Al2 As3 Na3 (space group Cmcm)
functional: r2SCAN
calculated lowest direct bandgap: 0.37 eV

Ag2 Cs1 P1 S4 (space group C2/c)
functional: r²SCAN+rVV10
density: 4.20 g/cm^3
decomposition energy (negative if stable): 9 meV atom⁻¹
cohesive energy (E_coh): 3.45 eV atom⁻¹

H1 Se1 Y1 (space group P-6m2)
functional: r2SCAN
formation energy: -1.66 eV atom⁻¹

Hf2PS (space group P-6m2)
functional: PBEsol
formation energy: -1.43 eV atom⁻¹

perovskite sodium manganese trifluoride
functional: r²SCAN+U
compression modulus: 67 GPa

RbSrI3 (space group R-3c)
functional: r²SCAN+rVV10
formation energy: -1.82 eV atom⁻¹

BaMgHgP (space group P4/nmm)
functional: r²SCAN+rVV10, from the optical spectrum
Drude plasma frequency: 2.91 eV

Cu1 Si1 Sr1 (space group P213)
functional: r²SCAN, from the optical spectrum
Drude plasma frequency: 1.55 eV

Ge1 La1 Li2 N2 (space group P21/m)
functional: r²SCAN+rVV10
net spin moment: 0.00 μB per atom

HfRe2O9 (space group P-4m2)
functional: HSE06
calculated VBM–CBM gap: 3.79 eV

B2 F2 O3 Pb1 (space group P31m)
functional: r2SCAN
r2SCAN high-frequency relative permittivity: 3.28

maleevite (BaSi2B2O8)
functional: r2SCAN
optical permittivity ε_opt: 2.74
wavenumber of the softest optical phonon: 76 cm-1
maximum phonon frequency ω_max at Γ (with NAC): 1218 cm-1
1/ε∞ − 1/ε_0: 0.224